tetragonal (P42/nmc) HfO2 with Si on 6.25% of the cation sites and Sn on 6.25% of the cation sites, stress-free, one quasi-random Hf28Si2Sn2O64 cell by r2SCAN+rVV10 (remark: the tetragonal cell is distorted, and is tetragonal only on average) → average Bader charge of Si 3.32 e, average Bader charge of Hf 2.74 e, average Bader charge of Sn 2.60 e, average Bader charge of O -1.38 e